Calculations on an added Sb atom in niobium diboride (P6/mmm) (on a B site, having kicked out the B atom) with r2SCAN meta-GGA yield a magnetic moment of Sb of 0 μB, a relaxation volume of 32.2 Å³, a shortest Sb-B distance of 2.12 Å and a shortest Sb-Nb distance of 2.67 Å.